DFT results

Calculations on a neutral Pd monovacancy in PdAl5 (No. 140) (in the aluminum-rich limit, using a cell of 48 atoms) with LDA (remark: doubtful: it includes the strain energy of another functional's geometry) yield a defect formation energy of 1.39 eV.